The etch step (*O)3Si(CH3) + HF(g) + HF(g) → (*O)2SiF(CH3) + *OH + HF(g) (HF breaking the Si-O back bond, with a second HF as the proton's relay) on Si-CH₃-terminated α-cristobalite SiO₂(101) at 4.9 groups nm⁻² (1.63 nm² cell) was studied in rev-vdW-DF2//r2SCAN+rVV10 (remark: not checked against measurements), where its co-adsorption energy of both molecules before reaction (negative if bound) equals -0.90 eV, its reaction energy (from the separated reactants to the separated products) equals 0.62 eV, its reaction energy (from the separated reactants to the separated products, at the best site found) equals -0.42 eV and its reaction energy (from the separated reactants to the adsorbed products, before desorption) equals 0.45 eV.